DFT results

With TASK, we obtain for In-on-Al substitutional defect near the amorphous Al<sub>2</sub>O<sub>3</sub>/amorphous InGa<sub>3</sub>Zn<sub>2</sub>O<sub>8</sub> heterointerface (within a-Al<sub>2</sub>O<sub>3</sub>, 1.4 Å beyond interface 1, first shell of 4 O) (remark: one site in one model; shallow levels aren't counted) an equilibrium charge state over the entire bandgap of amorphous InGa<sub>3</sub>Zn<sub>2</sub>O<sub>8</sub> of 0.00 e.